Calculated properties

Formula  Space group  System  Theory  Remark  Result
P solute at the Σ9(221)[1-10] STGB in bcc Mo  -  solute concentration at the boundary of 1 atom/0.89 nm²  RPBE  only its sign in r2SCAN was checked against measurements  ΔW_sep per solute atom (Rice-Wang), solute at the most stable site of either fracture surface, negative for embrittlement -0.55 eV
alpha-Al2O3  R-3c  Mg on Al's site, charge 0, spin 1/2, about C1 symmetry, nucleus: Al with 6 O at 1.83 to 1.98 Å, 1.87 Å from the atom with the most spin  hybrid DFT (HSE06)  the isotropic part lacks core polarization  a_iso(²⁷Al) -24.4 MHz; axial hyperfine coupling constant b of ²⁷Al with A∥ = a + 2b 0.94 MHz
initially bare Al(110), after adsorbing 8.9 I per nm²  -  0.90 nm² cell  rev-vdW-DF2//r2SCAN+rVV10  a rebuilt layer, which a real surface needn't reach; r2SCAN+rVV10 missed its lab check on level shifts  vacuum level relative to the Fermi level 5.38 eV; Δφ vs. the unmodified surface 1.12 eV
interstitial H at the Σ7 (321)[-111] symmetric tilt grain boundary in CsCl-type NiAl  -  solute coverage 3.26 atoms/nm²  LAK + Landauer transport  the same calculation in r2SCAN missed its lab check on pure metals' clean boundaries; may not be converged  solute-induced increase in specific grain boundary resistance -0.141 fΩ m²; specific resistance (resistance × area) 0.650 fΩ m²; average electron reflection coefficient 40.4 %; Landauer conductance divided by cross-sectional area 0.6220 ×10¹⁵ S/m²
CNH adsorbed on Pt(111)  -  -  rev-vdW-DF2  -  shortest C-Pt distance (adsorbate C, surface Pt) 2.04 Å; r(C–N) within the adsorbate 1.24 Å; r(N–H) within the adsorbate 1.02 Å
tetragonal NbAl3  I4/mmm  random distribution of Al on the Nb sublattice, D0_22 phase, defects on 48% of Nb sites, or 12.0 per 100 total sites, no lattice vibrations, isotropic average  r2SCAN + Kubo-Greenwood on PBEsol geometries  not checked against measurements; unreliable and perhaps mostly an artifact, as the method gives even the perfect crystal a sizable resistivity; the host has few or slow carriers, so it may be off severalfold; a cell changed shape, which a film might not allow  residual electrical resistivity 118 μΩ·cm; residual resistivity per unit defect concentration 9.9 μΩ cm per % of sites
fluorinated beta-Ga2O3(010), 11.6 F/nm²  -  reaction Ga* + F* + H(Me2amd)(g) → Ga(Me2amd)* + HF(g) (Me2amd = N,N'-dimethylacetamidinate) at a top Ga atom (originally bonded to 3 F and 2 O), cell area 1.37 nm²  RPBE//r2SCAN+rVV10  not checked against measurements; the surface is metastable, as it has a lower form  ligand-uptake reaction energy -0.37 eV
[Ta(HPO4)(OH)3(H2O)2] in aqueous solution  -  distorted octahedral, singlet, ligand bound by 1 phosphoryl O, protonated at phosphoryl O; ligand, in any protonation state: phosphate  B3LYP-D4/C-PCM with no outer waters  -  bond length from Ta to the ligand's phosphoryl O 1.972 Å; length of the shortest Ta–OH bond 1.899 Å; longest Ta–OH bond 1.912 Å; shortest tantalum–water bond length 2.192 Å; Ta–H2O bond length (max) 2.261 Å
Si monomer on monolayer MoS2  -  -  transition-state theory on r2SCAN+rVV10  this method missed its lab check on barriers; assumes that the spin changes freely along the path; functionals disagree on its spin  rate constant k_hop(25 °C) per path, easiest direction 1.2e+08 s⁻¹; rate constant k_hop(100 °C) per path, easiest direction 7.4e+08 s⁻¹; rate constant k_hop(250 °C) per path, easiest direction 6e+09 s⁻¹; rate constant k_hop(400 °C) per path, easiest direction 1.9e+10 s⁻¹
amorphous 2:1:1 indium-gallium-zinc oxide  -  O atom (neighbours Ga at 1.86 Å (which has 4 O), Ga at 1.97 Å (5 O), In at 2.11 Å (6 O); 2.4 Å from the defect) at an O vacancy (charge 0; the missing O was bonded to 2 Ga and 1 Zn; nearest metals Zn at 1.5 Å, Ga at 1.6 Å, Ga at 2.3 Å, Ga at 2.5 Å and Ga at 3.4 Å), broadening of 1 eV, energy axis shifted so the ZnO peak matches experiment  r2SCAN with a full core hole  not checked against measurements; a learned potential made the glass  σ_peak (O K-edge absorption, 1st of 3 peaks) 0.89 Mb; cross section at the 2nd of 3 maxima in the O K-edge NEXAFS 0.71 Mb; σ_abs at the 3rd of 3 O K-edge peaks 0.46 Mb
gas-phase dissociative electron attachment e⁻ + InMe(NH2)2 → InMe(NH2) + NH2⁻  -  -  CCSD(T)//ωB97X-D3(BJ)  not checked against measurements  0 K thermochemical limit for the reaction 2.46 eV
CHCCHC adsorbed on Ni/Si-terminated NiSi(010) (axes b < a < c)  -  -  RPBE//rev-vdW-DF2  the same calculation in rev-vdW-DF2 missed its lab check; the surface itself rearranges  ΔE_form (ref. CH4(g) and H2(g)) 6.53 eV